At the PET-OMat-S (machine-learned potential) level, LaNiO2 (P4/mmm, tetragonal) (-2.4% biaxial strain in the (001) plane, other dimensions held) (remark: without LO-TO splitting) shows an ω_max(Γ) of 602 cm^-1.

According to DFT (PBEsol), BiAg2GaS4 (I-4, tetragonal) has a cell volume per atom of 23.9 Å³/atom.

According to B1WC, BAl2P2As (I-4m2, tetragonal) has a calculated bandgap of 1.58 eV.

At the DFT (PBEsol) level, ZrCo2P2 (P-3m1, trigonal) shows a frequency of the lowest Γ-point optical mode (negative values denote imaginary frequencies) of 174.4 cm^-1, a basal-plane resistivity due to electron-phonon scattering at 300 K of 37.93 micro-ohm cm, a c-axis ρe-ph at 300 K of 30.36 micro-ohm cm, an electron-phonon coupling strength λ of 0.533 and a 300 K electron mean free path of 3.279 nm.

At the GW (G0W0@r2SCAN) level, NiGeF6 (R-3, rhombohedral) shows a calculated bandgap of 7.14 eV.

According to HISS, In2GaAsPSb (Cm, monoclinic) has a calculated Eg (direct) of 0.884 eV and an orientationally averaged effective hole mass (harmonic average) of 0.137 m₀.

According to DFT (PBEsol), In4SnS3 (I4/mmm, tetragonal) has a frequency of the lowest Γ-point optical mode (negative values denote imaginary frequencies) of 10.77 cm^-1.

According to optB86b-vdW, RbCd2BO3Br2 (R32, rhombohedral) has a cell volume per atom of 27.2 Å³/atom.

At the DFT-LDA level, Rb2ZnBr4 (rubidium tetrabromozincate) (I4/mmm, tetragonal) (remark: without LO-TO splitting) shows an ω_max(Γ) of 161 cm^-1.

According to r2SCAN+rVV10, ordered In0.5Ga0.5Te (P3m1, trigonal) (remark: without LO-TO splitting) has an ω_max(Γ) of 248 cm^-1.

According to DFT (PBEsol), Al6P3AsSb2 (P3m1, trigonal) (remark: without LO-TO splitting) has an ω_max(Γ) of 428 cm^-1.

According to r2SCAN meta-GGA, In4AlPAs4 (R3m, rhombohedral) (-3% uniaxial strain along [11-20]) has a strain energy Es of 6.870 meV per atom and a uniaxial stress (tension positive) of -2.772 GPa.

According to DFT (PBEsol), ZnAl2Te4 (I-4) has a frequency of the lowest Γ-point optical mode (negative values denote imaginary frequencies) of 60.60 cm^-1, an average lattice thermal conductivity at 300 K of 4.519 W/mK, a lattice thermal conductivity perpendicular to the c axis at 300 K of 4.340 W/mK, a κL along the c axis at 300 K of 4.877 W/mK and an isotopically pure lattice thermal conductivity κ_pure at 300 K, averaged over x, y and z of 4.639 W/mK.

At the PET-OMat-S (machine-learned potential) level, Hg6S5Se (P31m, trigonal) shows a cell volume per atom of 27.6 Å³/atom.

According to DFT-LDA, BeZnSnPbBi4 (I-4) has an average DOS within approximately ±0.2 eV of the Fermi level of 0.190 states/eV per atom.

At the DFT (PBEsol) level, NbZrN (P4/nmm) (on the lattice of NbMoN) shows an average DOS within approximately ±0.2 eV of the Fermi level of 0.548 states/eV per atom, a direction-averaged ωp of 5.020 eV, an in-plane Drude plasma frequency of 5.644 eV, a product of resistivity and electron mean free path, averaged over directions of 9.793 10⁻¹⁶ Ω m², an in-plane ρλ product of 8.109 10⁻¹⁶ Ω m² and a ρλ product along [001] of 16.75 10⁻¹⁶ Ω m².

According to EV93, InB4PAs4 (I-4, tetragonal) has an effective mass of electrons of 0.37 m₀.

According to HSE06 hybrid DFT, ScCd3AlO6 (R3m, rhombohedral) (at 4 GPa) has a cell volume per atom of 13.0 Å³/atom.

At the MS2 level, YPd2B2C (yttrium palladium borocarbide) (I4/mmm, tetragonal) shows a cell volume per atom of 12.5 Å³/atom.

At the PET-OMAD-S (machine-learned potential) level, Ga2AlBSb4 (P-42m, tetragonal) shows a B0 of 58 GPa.

According to DFT (PBEsol), ordered Cs0.5Li0.5H (R3m, rhombohedral) (remark: without LO-TO splitting) has an ω_max(Γ) of 833 cm^-1.

According to HSE06 hybrid DFT, ZnPb2Se3 (P-3m1, trigonal) (remark: without LO-TO splitting) has an ω_max(Γ) of 165 cm^-1.

According to DFT (PBEsol), RbAgSc2S4 (P-6m2, hexagonal) has a static dielectric constant ε0 of 21.5.

According to DFT (PBEsol), Ba2AgSi (R3m, rhombohedral) has a product of resistivity and electron mean free path, averaged over directions of 45.02 10⁻¹⁶ Ω m², an in-plane ρλ product of 35.23 10⁻¹⁶ Ω m², a ρλ product along [001] of 101.4 10⁻¹⁶ Ω m² and an isotropic Poisson ratio (VRH) of 0.288.